First-principles data

DFT-PBEsol gives ordered LaCuGe₀.₅Sn₀.₅ (space group P-6m2, no. 187) a longitudinal speed of sound in a polycrystal of 4.359 km/s, a transverse speed of sound in a polycrystal of 2.474 km/s and an elastic Debye temperature of 289.2 K.
DFT-PBEsol predicts that CaPdRuSiGe (space group C222₁, no. 20) has a longitudinal speed of sound in a polycrystal of 5.610 km/s, a transverse speed of sound in a polycrystal of 3.188 km/s and an elastic Debye temperature of 409.0 K.
DFT-PBEsol gives Ti₄Pd₃PtGe₄ (space group P-43m, no. 215) a longitudinal speed of sound in a polycrystal of 5.330 km/s, a transverse speed of sound in a polycrystal of 2.659 km/s and an elastic Debye temperature of 345.1 K.
DFT-r2SCAN gives Hf₄Nb₄ZnIn (space group Cmmm, no. 65) a longitudinal speed of sound in a polycrystal of 4.306 km/s, a transverse speed of sound in a polycrystal of 2.205 km/s and an elastic Debye temperature of 272.9 K.